DFT results

Compound  Space group  Case  Theory  Remark  Result
monoclinic ZrO2  P21/c  interstitial P  DD-RSH-CAM  -  nearest-neighbour distance dNN of P (neighbour: O), charge +5 1.52 angstrom; nearest-neighbour distance dNN of P (neighbour: O), charge +3 1.57 angstrom; nearest-neighbour distance dNN of P (neighbour: O), charge +1 1.66 angstrom; nearest-neighbour distance dNN of P (neighbour: O), charge -1 1.71 angstrom; nearest-neighbour distance dNN of P (neighbour: Zr), charge -3 2.47 angstrom
cuprite (cuprous oxide)  -  point defect P_i  DFT (r2SCAN)  this charge state isn't settled  nearest-neighbour distance dNN of P (neighbour: O), charge +1 1.65 angstrom; nearest-neighbour distance dNN of P (neighbour: O), charge 0 1.63 angstrom; nearest-neighbour distance dNN of P (neighbour: Cu), charge -1 2.16 angstrom
alpha-TeO2  P41212  P on O's site  DFT (r2SCAN)  this charge state isn't settled  nearest-neighbour distance dNN of P (neighbour: O), charge +5 1.51 angstrom; distance of the P atom from the lattice site, charge +5 1.72 angstrom; nearest-neighbour distance dNN of P (neighbour: O), charge +4 1.51 angstrom; distance of the P atom from the lattice site, charge +4 1.84 angstrom; nearest-neighbour distance dNN of P (neighbour: O), charge +2 1.52 angstrom; distance of the P atom from the lattice site, charge +2 1.17 angstrom
ordered Hf0.5Zr0.5O2  No. 2  point defect P_i, ordered alloy  hybrid DFT (HSE06)  -  nearest-neighbour distance dNN of P (neighbour: O), charge +5 1.62 angstrom; nearest-neighbour distance dNN of P (neighbour: O), charge +3 1.58 angstrom; nearest-neighbour distance dNN of P (neighbour: O), charge +1 1.68 angstrom; nearest-neighbour distance dNN of P (neighbour: O), charge -1 1.74 angstrom; nearest-neighbour distance dNN of P (neighbour: Zr), charge -3 2.45 angstrom